Computed values

monoclinic ScSbS<sub>3</sub> (P2<sub>1</sub>/m, monoclinic), (001)-oriented surface, top layer 2 S, then Sb by r2SCAN+rVV10 => surface energy γ 0.14 J m⁻²
tetragonal ordered ZnSe<sub>0.2</sub>S<sub>0.8</sub> (I-4m2, tetragonal), point defect Se<sub>S</sub>, Wyckoff position 4f (0, 0.5, 0.65), growth conditions most favorable for the defect by r2SCAN with HSE06 band edges => ΔH<sub>f</sub> (E<sub>F</sub> = E<sub>VBM</sub> + E<sub>g</sub>/2) 0.06 eV
monoclinic Mg<sub>3</sub>Se<sub>2</sub>S (Cc, monoclinic), point defect N<sub>S</sub> by hybrid DFT (HSE06) (remark: further charges may be stable) => (+/2+) charge transition level above the VBM 0.24 eV, (+/2+) charge transition level below the CBM 3.61 eV, (0/+) charge transition level above the VBM 0.34 eV, (0/+) charge transition level below the CBM 3.51 eV, (−/0) charge transition level above the VBM 0.82 eV, (−/0) charge transition level below the CBM 3.03 eV
Ag4SiO4 (P42/n), (110) surface, ending in Ag over O by DFT (r2SCAN) => displacement of surface silver atoms away from the middle of the slab -0.54 Å
Sc3IrC4 (Immm), (100) surface, ending in Sc3IrC4 over Sc3IrC4 by DFT (r2SCAN) => scalar surface stress ½ Tr f (positive if tensile) 0.6 N/m
monoclinic La<sub>2</sub>O<sub>2</sub>(O<sub>2</sub>) (C2/m, monoclinic), point defect N<sub>O</sub>, 4i site at (0.43, 0, 0.57) by r2SCAN with HSE06 band edges => 0–0 transition energy for hole capture starting from charge state -1 2.77 eV, structural relaxation energy after a defect of charge -1 captures a hole 1.09 eV, avg. phonon energy (h⁺ capture at q = -1) 69 meV, lower-bound estimate of the Huang–Rhys parameter S for hole trapping in charge state -1 15.8, classical NMP hole-capture barrier (initial charge state -1) 0.65 eV, peak emission energy E<sub>em</sub> for hole capture at charge -1 (if radiative) 1.68 eV
monoclinic V<sub>2</sub>Se<sub>9</sub> (C2/c, monoclinic), (11-1)-oriented surface, top layer Se, then Se and Se, from the bulk band edges by r2SCAN+rVV10 => EA 4.17 eV
monoclinic HfO2 (P21/c), Ca on Hf's site next to S on O's site by hybrid DFT (HSE06) (remark: Ca_Hf–S_O(+4) may not be converged) => (2+/4+) charge transition level above the VBM 1.40 eV, (2+/4+) charge transition level below the CBM 4.28 eV